First-principles data

formula & symmetry & system & theory & remark & lowest zone-centre optic mode frequency (negative when imaginary) [cm⁻¹] \\
\hline
SiSn & P63mc & +2% biaxial strain in the (0001) plane & r2SCAN & - & 51.63 \\
tetragonal Al1 Mn5 Tl2 & I4/mmm & - & MACE-MPA-0 (machine-learned potential) & not the ground state; doubtful: it relaxed to a cell whose proportions differ from the given one's by over 8% & 62.11 \\
Fe3CoNi12 & P4/mmm & - & PBEsol & - & 91.78 \\
MgCl2 & - & sheet & WC & - & 156.3 \\
trigonal Bi2 O6 Ra1 & P-31m & - & PET-MAD-S 1.6 (machine-learned potential) & - & 83.25 \\
orthorhombic C1 Ge2 Si11 & Imm2 & - & PET-OMat-S (machine-learned potential) & - & 73.68 \\
trigonal C5 Ge3 Si4 & P3m1 & - & PET-OMat-S (machine-learned potential) & - & -36.65 \\
rhombohedral Fe1 Ni2 O6 Ta1 & R3 & - & PET-OMat-S (machine-learned potential) & - & 146.1 \\
TaNiCu2 & Pmmn & - & SevenNet-l3i5 (machine-learned potential) & - & 70.90 \\
orthorhombic Mg3 S1 Se2 Te1 Zn1 & Amm2 & - & PBEsol & - & 40.07 \\
Cd5OS4 & I-4m2 & - & PBEsol & - & 36.80 \\
orthorhombic Fe1 Hg5 Zr6 & Immm & - & PET-OMat-S (machine-learned potential) & - & -47.28 \\